Calculations on CrTi₅Se₆ in P3̄1m, no. 162 with PBEsol yield a volume of 16.5 Å³ per atom.